Computed values

crystal, symmetry, case, theory, result
Y3N5, P4/mmm, -, r2SCAN, density 4.27 g/cm³; energy above competing phases 156 meV/atom; cohesive energy 5.86 eV/atom; states at Fermi level 0.03 per eV per atom
Ba12TiO8(O2)6, I4/mmm, -, r2SCAN, energy above competing phases 20 meV/atom
HfSn2O6, P42/mnm, -, G0W0 with the Bethe-Salpeter equation (from r2SCAN), calculated optical gap by G0W0 and the Bethe-Salpeter equation 4.40 eV; energy of the lowest direct exciton by G0W0 and the Bethe-Salpeter equation 4.40 eV; calculated binding energy of the exciton that the optical gap counts 0.25 eV
MnP-type IrSi, -, -, r2SCAN, net moment 0.00 μB per atom
Y8(CN2)3N6, P-31m, -, HSE06, density 4.45 g/cm³; energy above competing phases 80 meV/atom
BaYRu4As4, P4/mmm, -, r2SCAN, mean surface energy of the equilibrium shape 1.08 J/m²; share of the equilibrium shape on its main form of face 30 %; flatness of the equilibrium shape 1.84; elongation of the equilibrium shape 1; sphericity of the equilibrium shape 0.90; formation energy of a 5 nm particle -0.615 eV per atom
TiMoCo2Si2, Pmn2_1, -, r2SCAN+rVV10, net moment 0.00 μB per atom
Zr8TiNbZn2Sb4, I-42m, -, r2SCAN+rVV10, energy of formation -0.67 eV per atom
gamma-Mg2GeO4(310), -, -, r2SCAN, surface energy 2.00 J/m²
Zr5TiNi6As5P, P21/m, -, r2SCAN, density 7.84 g/cm³; energy above competing phases 28 meV/atom; cohesive energy 5.35 eV/atom; states at Fermi level 0.48 per eV per atom
ordered Hf0.5Ti0.5O2, C2/c, -, r2SCAN, depth of the self-trapped hole's level 1.46 eV; hole self-trapping energy 0.44 eV
CaIr2P2, P3221, (10-11) surface, r2SCAN, surface energy 1.40 J/m²
ordered SrSn0.5Ge0.5O3, I4/m, -, r2SCAN, volume 12.1 Å³ per atom
Ga8B7N7Cl24, P1, -, r2SCAN, density 2.42 g/cm³; energy above competing phases 8 meV/atom; cohesive energy 4.14 eV/atom
KLiCuPO4, P21, -, HSE06, energy of formation -2.00 eV per atom
Cs2Li2WAs2Se2, P2/c, -, r2SCAN, energy of formation -0.87 eV per atom